According to GGA-PBEsol, a manganese dopant on a gallium site (Mn_Ga) in alpha-gallium oxide (net charge: +1, number of unpaired electrons: 3) has a distance between Mn and its 3 nearest O neighbours of 1.88 Å, a Mn–O bond-stretching stiffness for each of the 3 O atoms closest to Mn of 7.0 eV/Å², a manganese–oxygen separation for the 4th to 6th closest neighbouring oxygen atoms of 1.96 Å and a bond-stretching force constant k between Mn and its 4th through 6th closest O atoms of 4.3 eV/Å².